First-principles data

- tetragonal BaTiO3 (P4mm), neutral Ba vacancy, 40-atom cell: DFT (PBEsol) mean outward shift of the defect site's first shell of neighbours 0.041 Å, largest shift of a host atom 0.066 Å
- GaSc3N4 (Pmmm): DFT (PBEsol) calculated widest gap near the Fermi level 0.383 eV, calculated gap between filled and empty levels 0.383 eV
- PbSn₃Ge₄Si₄ (Cm): DFT (PBEsol) density of states within about 0.4 eV of the Fermi level 0.068 states/eV per atom, energy of mixing from SnGeSi and PbGeSi in the Cm structure 5.667 meV/atom
- alpha-GeTe, (11-20) facet, 8.3 Å film: HSE06@PBE electron affinity 3.80 eV [experiment: GeTe (R3m): electron affinity = 4.2 eV (2e+20 carriers per cm³, from Al-Al2O3-GeTe junction, tunnelling)]
- HfSiSe (P4/nmm), neutral V_Se defect, 24-atom cell, from the pure elements: optB88-vdW (remark: doubtful: it includes the strain energy of another functional's geometry) formation energy 3.90 eV
- Cd₃SeTe₂ (P3m1), As_Se defect (site 2 of 2), 1 in 6: r2SCAN meta-GGA lattice constant a 4.516 Å, lattice constant c 22.41 Å, mean distance from the doped site to its 4 nearest neighbours 2.610 Å, change in volume per atom -0.318 %
- rock salt PbSe (Fm-3m), neutral Pb_Se defect, 32-atom cell, Se-rich: PET-MAD-S 1.6 (machine-learned potential) formation energy 4.04 eV
- CdInAlO₄ (cadmium indium aluminum oxide) (R3m), (11-20) facet, 5.0 Å film: PBE+D3 (remark: doubtful: it includes the strain energy of another functional's geometry) surface energy 1.27 J/m²
- Sr₂N (strontium nitride) (R-3m): PBE+D3 density of states within about 0.4 eV of the Fermi level 0.334 states/eV per atom
- K6Cl5Br (P2/m): DFT (PBE) shear modulus (Hill average) 9.12 GPa, Young's modulus (Hill average) 23.11 GPa, Poisson's ratio (Hill average) 0.266, longitudinal speed of sound in a polycrystal 3.723 km/s, transverse speed of sound in a polycrystal 2.101 km/s
- WAs₂ (tungsten arsenide) (C2/m), (100) facet, 11.9 Å film: DFT (PBEsol) density of states within about 0.2 eV of the Fermi level 0.572 states/eV per atom
- thortveitite-type Mg₂As₂O₇, (110) facet, 5.2 Å film: r2SCAN meta-GGA electron affinity 3.78 eV
- beta-Ge3N4 (P63/m), (0001) surface, 4.6 Å film: HSE06@PBE electron affinity 5.36 eV
- Ge2SiN4 (P21/m), (010) surface, 6.1 Å film: HSE06@PBE calculated band gap 2.50 eV
- Na₆AsPS₄Se₄ (P1): vdW-DF2 energy of mixing from Na3PS2Se2 and Na3AsS2Se2 in the P21 structure 0.395 meV/atom
- PbSnTe2 (P4/mmm), (110) surface, 9.7 Å film: PW91 electron affinity 3.93 eV
- In2GaSb3Te9, sheet: DFT (PBEsol) mean distance to the nearest neighbour 2.896 Å, height between the outermost atoms 7.025 Å, lattice constant a 7.251 Å, mean distance from In to its 6 nearest neighbours 2.980 Å, mean distance from Ga to its 6 nearest neighbours 2.874 Å
- Ga₃As₂Sb (I-4m2), (100) facet, 4.1 Å film: DFT (PBEsol) ionization potential 4.83 eV
- Li₂ReCl₆ (lithium rhenium chloride) (R-3), two-dimensional (2D) nanosheet, 1 layer: PBE+D3(BJ) ionization potential 6.53 eV
- antifluorite Li₂S, Cd_Li defect, 1 in 32: r2SCAN meta-GGA lattice constant a 5.746 Å, mean distance from the doped site to its 4 nearest neighbours 2.716 Å, change in volume per atom 2.922 %
- SnZrGeSiO₈ (Pm), N_O defect (next to 2 Ge and 1 Sn), 6.25% N: r2SCAN meta-GGA lattice constant a 4.545 Å, lattice constant b 3.031 Å, lattice constant c 9.247 Å, mean distance from the doped site to its 3 nearest neighbours 2.000 Å, change in volume per atom 1.026 %
- Ge₃C (P-6m2), (11-20) facet, 5.4 Å film: r2SCAN meta-GGA calculated band gap 0.00 eV
- Bi₈O₈Te₃Se (C2/m): SevenNet-l3i5 (machine-learned potential) transverse speed of sound in a polycrystal 1.631 km/s, elastic Debye temperature 199.6 K
- CoPtNi intermetallic (P2/m): PET-OMat-S (machine-learned potential) bulk modulus 197 GPa
- K3TaO8 (I-42m), Rb substituting for K (8-fold site), 1 in 6: PET-OMAD-S+D3(BJ) (machine-learned potential) substitution energy 0.09 eV
- HfNb₃Al₂C₂ (hafnium niobium aluminum carbide) (P3m1), Ga_Al defect (next to 6 Al, 3 Hf and 3 Nb), 12.5% Ga: DFT (PBE) lattice constant a 3.153 Å, lattice constant c 14.03 Å, mean distance from the doped site to its 12 nearest neighbours 3.040 Å, change in volume per atom 0.002 %
- Al6PSb3As2 (Pm): PET-OMat-S (machine-learned potential) volume 26.2 Å³ per atom
- NiCuAl₂ intermetallic (P4/mmm), (110) facet, 4.1 Å film: DFT (PBE) work function 4.63 eV
- LiF (Fm-3m), (001) surface, 10.0 Å film: DFT (PBEsol) calculated band gap 6.95 eV [experiment: bulk LiF (Fm-3m): band gap = 14.2 eV (single crystal, direct)]
- BN (P-6m2), two-dimensional (2D) nanosheet, 4 layers: rev-vdW-DF2 mean distance to the nearest neighbour 1.450 Å, height between the outermost atoms 9.845 Å, mean spacing of the layers 3.281 Å
- AuCd₃ intermetallic (Pm-3m), Pt_Au defect, 1 in 8: DFT (PBE) density of states within about 0.4 eV of the Fermi level 0.248 states/eV per atom
- Sb₃GaSe₄Te₂, Cl_Se defect (site 3 of 4) in a sheet, 1 in 8: r2SCAN meta-GGA (remark: doubtful) work function 4.42 eV